Formula & System & Theory & Remark & Result \\
\hline
S–Br pair (neutral atoms, isolated) & lowest electronic state found, relative to the separated-atom limit & scalar-relativistic PBE0 & not checked against measurements & energy relative to the separated atoms at R = 0.2 Å 10454.1 eV; energy relative to the separated atoms at R = 0.25 Å 6430.9 eV; energy relative to the separated atoms at R = 0.3 Å 4171.6 eV; energy relative to the separated atoms at R = 0.35 Å 2851.0 eV; energy relative to the separated atoms at R = 0.4 Å 2042.3 eV; energy relative to the separated atoms at R = 0.45 Å 1511.9 eV \\
Rb–Rh pair (neutral atoms, isolated) & lowest electronic state found, relative to the separated-atom limit & scalar-relativistic MP2 & not checked against measurements; far from CCSD(T), as second order isn't enough & energy relative to the separated atoms at R = 1.5 Å 15.28 eV; energy relative to the separated atoms at R = 1.6 Å 8.194 eV; energy relative to the separated atoms at R = 1.8 Å 1.002 eV; energy relative to the separated atoms at R = 2 Å -1.477 eV \\
Kr–Cd pair (neutral atoms, isolated) & lowest electronic state found, relative to the separated-atom limit & scalar-relativistic PBE0 & not checked against measurements & energy relative to the separated atoms at R = 1.3 Å 58.94 eV; energy relative to the separated atoms at R = 1.4 Å 40.47 eV; energy relative to the separated atoms at R = 1.5 Å 28.07 eV; energy relative to the separated atoms at R = 1.6 Å 19.64 eV; energy relative to the separated atoms at R = 1.8 Å 9.878 eV; energy relative to the separated atoms at R = 2 Å 5.175 eV \\
Ne–Tl pair (neutral atoms, isolated) & lowest electronic state found, relative to the separated-atom limit & scalar-relativistic ωB97M-V & not checked against measurements & energy relative to the separated atoms at R = 0.6 Å 699.2 eV; energy relative to the separated atoms at R = 0.7 Å 412.4 eV; energy relative to the separated atoms at R = 0.8 Å 254.5 eV \\
Ge–Y pair (neutral atoms, isolated) & lowest electronic state found, relative to the separated-atom limit & scalar-relativistic PBE0 & not checked against measurements & energy relative to the separated atoms at R = 0.7 Å 605.4 eV; energy relative to the separated atoms at R = 0.8 Å 361.9 eV; energy relative to the separated atoms at R = 0.9 Å 228.6 eV; energy relative to the separated atoms at R = 1 Å 149.1 eV; energy relative to the separated atoms at R = 1.1 Å 98.49 eV; energy relative to the separated atoms at R = 1.2 Å 65.22 eV \\
an isolated pair of neutral F and Si atoms & lowest electronic state found, relative to the separate atoms & scalar-relativistic ωB97M-V & not checked against measurements & energy relative to the separated atoms at R = 0.35 Å 860.2 eV; energy relative to the separated atoms at R = 0.4 Å 608.5 eV; energy relative to the separated atoms at R = 0.45 Å 444.5 eV; energy relative to the separated atoms at R = 0.5 Å 335.1 eV; energy relative to the separated atoms at R = 0.6 Å 207.3 eV; energy relative to the separated atoms at R = 0.7 Å 131.7 eV \\
Sc–Ru pair (neutral atoms, isolated) & lowest electronic state found, relative to the separated-atom limit & scalar-relativistic LDA & not checked against measurements & energy relative to the separated atoms at R = 1.2 Å 29.99 eV; energy relative to the separated atoms at R = 1.3 Å 14.12 eV; energy relative to the separated atoms at R = 1.4 Å 4.411 eV; energy relative to the separated atoms at R = 1.5 Å -1.289 eV; energy relative to the separated atoms at R = 1.6 Å -4.408 eV; energy relative to the separated atoms at R = 1.8 Å -6.441 eV \\
P–Cr pair (neutral atoms, isolated) & lowest electronic state found, relative to the separated-atom limit & scalar-relativistic MP2 & not checked against measurements; less sure, as one determinant describes the pair poorly & energy relative to the separated atoms at R = 1.1 Å 39.56 eV \\
P–Sb pair (neutral atoms, isolated) & lowest electronic state found, relative to the separated-atom limit & scalar-relativistic ωB97M-V & not checked against measurements & energy relative to the separated atoms at R = 1.3 Å 36.60 eV; energy relative to the separated atoms at R = 1.4 Å 23.21 eV; energy relative to the separated atoms at R = 1.5 Å 13.72 eV; energy relative to the separated atoms at R = 1.6 Å 7.133 eV; energy relative to the separated atoms at R = 1.8 Å -0.219 eV; energy relative to the separated atoms at R = 2 Å -2.975 eV \\
H–Zr pair (neutral atoms, isolated) & lowest electronic state found, relative to the separated-atom limit & scalar-relativistic LDA & not checked against measurements & energy relative to the separated atoms at R = 0.6 Å 63.91 eV; energy relative to the separated atoms at R = 0.7 Å 37.94 eV; energy relative to the separated atoms at R = 0.8 Å 22.71 eV; energy relative to the separated atoms at R = 0.9 Å 13.48 eV; energy relative to the separated atoms at R = 1 Å 7.626 eV; energy relative to the separated atoms at R = 1.1 Å 3.789 eV \\
Ne–Lu pair (neutral atoms, isolated) & lowest electronic state found, relative to the separated-atom limit & scalar-relativistic r2SCAN & not checked against measurements & energy relative to the separated atoms at R = 1.2 Å 31.96 eV; energy relative to the separated atoms at R = 1.3 Å 20.77 eV; energy relative to the separated atoms at R = 1.4 Å 13.40 eV; energy relative to the separated atoms at R = 1.5 Å 8.609 eV; energy relative to the separated atoms at R = 1.6 Å 5.538 eV; energy relative to the separated atoms at R = 1.8 Å 2.357 eV \\
an isolated pair of neutral K and Ge atoms & lowest electronic state found, relative to the separate atoms & scalar-relativistic CCSD(T) & not checked against measurements & energy relative to the separated atoms at R = 0.5 Å 1158.2 eV; energy relative to the separated atoms at R = 0.6 Å 627.1 eV; energy relative to the separated atoms at R = 0.7 Å 371.4 eV; energy relative to the separated atoms at R = 0.8 Å 237.1 eV; energy relative to the separated atoms at R = 0.9 Å 157.7 eV; energy relative to the separated atoms at R = 1 Å 106.2 eV \\
an isolated pair of neutral Ar atoms & lowest electronic state found, relative to the separate atoms & scalar-relativistic CCSD(T) & the same calculation in r2SCAN missed its lab check on noble gases' repulsion below 80 eV; less sure, as one determinant describes the pair poorly & energy relative to the separated atoms at R = 0.3 Å 2863.8 eV; energy relative to the separated atoms at R = 1 Å 95.32 eV \\
Sb–Ba pair (neutral atoms, isolated) & lowest electronic state found, relative to the separated-atom limit & scalar-relativistic PBE0 & not checked against measurements & energy relative to the separated atoms at R = 1.4 Å 73.75 eV; energy relative to the separated atoms at R = 1.5 Å 51.92 eV; energy relative to the separated atoms at R = 1.6 Å 36.24 eV; energy relative to the separated atoms at R = 1.8 Å 17.19 eV; energy relative to the separated atoms at R = 2 Å 7.600 eV; energy relative to the separated atoms at R = 2.2 Å 2.540 eV \\
an isolated pair of neutral I and Hf atoms & lowest electronic state found, relative to the separate atoms & scalar-relativistic LDA & not checked against measurements; lacks spin-orbit coupling, which matters here & energy relative to the separated atoms at R = 1.8 Å 8.448 eV; energy relative to the separated atoms at R = 2 Å 0.838 eV; energy relative to the separated atoms at R = 2.2 Å -2.605 eV; energy relative to the separated atoms at R = 2.4 Å -3.970 eV \\
Br–Rb pair (neutral atoms, isolated) & lowest electronic state found, relative to the separated-atom limit & scalar-relativistic ωB97M-V & not checked against measurements & energy relative to the separated atoms at R = 0.3 Å 8285.9 eV; energy relative to the separated atoms at R = 0.35 Å 5609.3 eV; energy relative to the separated atoms at R = 0.4 Å 3889.2 eV; energy relative to the separated atoms at R = 0.45 Å 2787.2 eV; energy relative to the separated atoms at R = 0.5 Å 2072.4 eV; energy relative to the separated atoms at R = 0.6 Å 1139.5 eV \\
Fe–Os pair (neutral atoms, isolated) & lowest electronic state found, relative to the separated-atom limit & scalar-relativistic PBE0 & not checked against measurements; lacks spin-orbit coupling, which matters here & energy relative to the separated atoms at R = 1 Å 132.1 eV; energy relative to the separated atoms at R = 1.1 Å 77.40 eV; energy relative to the separated atoms at R = 1.2 Å 44.52 eV; energy relative to the separated atoms at R = 1.3 Å 25.09 eV; energy relative to the separated atoms at R = 1.4 Å 13.81 eV; energy relative to the separated atoms at R = 1.5 Å 7.393 eV \\
P–Ga pair (neutral atoms, isolated) & lowest electronic state found, relative to the separated-atom limit & scalar-relativistic PBE0 & not checked against measurements & energy relative to the separated atoms at R = 1.1 Å 43.02 eV; energy relative to the separated atoms at R = 1.2 Å 27.92 eV; energy relative to the separated atoms at R = 1.3 Å 17.72 eV; energy relative to the separated atoms at R = 1.4 Å 10.78 eV; energy relative to the separated atoms at R = 1.5 Å 6.091 eV; energy relative to the separated atoms at R = 1.6 Å 3.003 eV \\
Cl–Ge pair (neutral atoms, isolated) & lowest electronic state found, relative to the separated-atom limit & scalar-relativistic Hartree-Fock & not checked against measurements & energy relative to the separated atoms at R = 0.2 Å 10207.3 eV; energy relative to the separated atoms at R = 0.25 Å 6299.6 eV; energy relative to the separated atoms at R = 0.3 Å 4064.5 eV; energy relative to the separated atoms at R = 0.35 Å 2755.6 eV; energy relative to the separated atoms at R = 0.4 Å 1955.2 eV; energy relative to the separated atoms at R = 0.45 Å 1440.4 eV \\
Ne–I pair (neutral atoms, isolated) & lowest electronic state found, relative to the separated-atom limit & scalar-relativistic MP2 & not checked against measurements & energy relative to the separated atoms at R = 0.2 Å 9516.3 eV; energy relative to the separated atoms at R = 0.25 Å 5864.1 eV; energy relative to the separated atoms at R = 0.3 Å 3888.6 eV; energy relative to the separated atoms at R = 0.35 Å 2716.5 eV; energy relative to the separated atoms at R = 0.4 Å 1939.8 eV; energy relative to the separated atoms at R = 0.45 Å 1401.8 eV \\
O–Cs pair (neutral atoms, isolated) & lowest electronic state found, relative to the separated-atom limit & scalar-relativistic r2SCAN & not checked against measurements & energy relative to the separated atoms at R = 1.1 Å 41.35 eV; energy relative to the separated atoms at R = 1.2 Å 23.54 eV; energy relative to the separated atoms at R = 1.3 Å 12.83 eV; energy relative to the separated atoms at R = 1.4 Å 6.422 eV; energy relative to the separated atoms at R = 1.5 Å 2.596 eV; energy relative to the separated atoms at R = 1.6 Å 0.283 eV \\
an isolated pair of neutral Na and Mo atoms & lowest electronic state found, relative to the separate atoms & scalar-relativistic r2SCAN & not checked against measurements & energy relative to the separated atoms at R = 0.5 Å 935.5 eV; energy relative to the separated atoms at R = 0.6 Å 515.2 eV; energy relative to the separated atoms at R = 0.7 Å 300.4 eV; energy relative to the separated atoms at R = 0.8 Å 188.4 eV; energy relative to the separated atoms at R = 0.9 Å 125.2 eV; energy relative to the separated atoms at R = 1 Å 85.15 eV \\
Li–Kr pair (neutral atoms, isolated) & lowest electronic state found, relative to the separated-atom limit & scalar-relativistic LDA & not checked against measurements & energy relative to the separated atoms at R = 0.8 Å 68.29 eV; energy relative to the separated atoms at R = 0.9 Å 47.26 eV; energy relative to the separated atoms at R = 1 Å 33.10 eV; energy relative to the separated atoms at R = 1.1 Å 23.09 eV; energy relative to the separated atoms at R = 1.2 Å 15.96 eV; energy relative to the separated atoms at R = 1.3 Å 10.92 eV \\
an isolated pair of neutral P and Ta atoms & lowest electronic state found, relative to the separate atoms & scalar-relativistic CCSD(T) & not checked against measurements; lacks spin-orbit coupling, which matters here; less sure, as one determinant describes the pair poorly & energy relative to the separated atoms at R = 1.1 Å 76.90 eV; energy relative to the separated atoms at R = 1.2 Å 48.95 eV \\
Ar–Zr pair (neutral atoms, isolated) & lowest electronic state found, relative to the separated-atom limit & scalar-relativistic r2SCAN & not checked against measurements & energy relative to the separated atoms at R = 0.25 Å 7844.4 eV; energy relative to the separated atoms at R = 0.3 Å 5154.3 eV; energy relative to the separated atoms at R = 0.35 Å 3595.0 eV; energy relative to the separated atoms at R = 0.4 Å 2546.0 eV; energy relative to the separated atoms at R = 0.45 Å 1809.0 eV; energy relative to the separated atoms at R = 0.5 Å 1323.4 eV \\
an isolated pair of neutral N and S atoms & lowest electronic state found, relative to the separate atoms & scalar-relativistic PBE0 & not checked against measurements & energy relative to the separated atoms at R = 0.35 Å 785.5 eV; energy relative to the separated atoms at R = 0.4 Å 557.5 eV; energy relative to the separated atoms at R = 0.45 Å 408.3 eV; energy relative to the separated atoms at R = 0.5 Å 307.9 eV; energy relative to the separated atoms at R = 0.6 Å 188.7 eV; energy relative to the separated atoms at R = 0.7 Å 117.6 eV \\
C–Ge pair (neutral atoms, isolated) & lowest electronic state found, relative to the separated-atom limit & scalar-relativistic r2SCAN & not checked against measurements & energy relative to the separated atoms at R = 0.9 Å 46.74 eV; energy relative to the separated atoms at R = 1 Å 27.93 eV; energy relative to the separated atoms at R = 1.1 Å 15.68 eV; energy relative to the separated atoms at R = 1.2 Å 7.763 eV; energy relative to the separated atoms at R = 1.3 Å 2.802 eV; energy relative to the separated atoms at R = 1.4 Å -0.154 eV \\
Cr–Tl pair (neutral atoms, isolated) & lowest electronic state found, relative to the separated-atom limit & scalar-relativistic LDA & not checked against measurements; lacks spin-orbit coupling, which matters here & energy relative to the separated atoms at R = 1.6 Å 14.73 eV; energy relative to the separated atoms at R = 1.8 Å 5.731 eV; energy relative to the separated atoms at R = 2 Å 1.614 eV; energy relative to the separated atoms at R = 2.2 Å -0.352 eV; energy relative to the separated atoms at R = 2.4 Å -1.301 eV; energy relative to the separated atoms at R = 2.6 Å -1.656 eV \\
an isolated pair of neutral Sc and Te atoms & lowest electronic state found, relative to the separate atoms & scalar-relativistic ωB97M-V & not checked against measurements & energy relative to the separated atoms at R = 1.2 Å 81.31 eV; energy relative to the separated atoms at R = 1.3 Å 55.01 eV; energy relative to the separated atoms at R = 1.4 Å 37.34 eV; energy relative to the separated atoms at R = 1.5 Å 25.26 eV; energy relative to the separated atoms at R = 1.6 Å 16.43 eV; energy relative to the separated atoms at R = 1.8 Å 5.645 eV \\
an isolated pair of neutral Be and Ga atoms & lowest electronic state found, relative to the separate atoms & scalar-relativistic r2SCAN & not checked against measurements & energy relative to the separated atoms at R = 0.35 Å 708.7 eV; energy relative to the separated atoms at R = 0.4 Å 514.4 eV; energy relative to the separated atoms at R = 0.45 Å 382.0 eV; energy relative to the separated atoms at R = 0.5 Å 286.0 eV; energy relative to the separated atoms at R = 0.6 Å 162.3 eV; energy relative to the separated atoms at R = 0.7 Å 95.43 eV \\
Ga–Se pair (neutral atoms, isolated) & lowest electronic state found, relative to the separated-atom limit & scalar-relativistic ωB97M-V & not checked against measurements & energy relative to the separated atoms at R = 1.2 Å 42.85 eV; energy relative to the separated atoms at R = 1.3 Å 26.62 eV; energy relative to the separated atoms at R = 1.4 Å 15.89 eV; energy relative to the separated atoms at R = 1.5 Å 8.760 eV; energy relative to the separated atoms at R = 1.6 Å 4.045 eV; energy relative to the separated atoms at R = 1.8 Å -0.941 eV \\
Ar–Zn pair (neutral atoms, isolated) & lowest electronic state found, relative to the separated-atom limit & scalar-relativistic r2SCAN & not checked against measurements & energy relative to the separated atoms at R = 0.2 Å 10133.7 eV; energy relative to the separated atoms at R = 0.25 Å 6263.7 eV; energy relative to the separated atoms at R = 0.3 Å 4031.0 eV; energy relative to the separated atoms at R = 0.35 Å 2718.6 eV; energy relative to the separated atoms at R = 0.4 Å 1919.2 eV; energy relative to the separated atoms at R = 0.45 Å 1405.6 eV \\